{"compound": "La3YO6", "space_group": "R-3", "system": "wavelength: 850, thickness: 1000, diameter: 20, bias: 1, gap: HSE06, bands: hse06", "method": "a photodiode's simulation (drift-diffusion, with HSE06's gap and carriers and r2SCAN's spectrum)", "quantum efficiency η at λ = 850 nm [%]": 0.00, "efficiency-bandwidth product [GHz]": 0.00}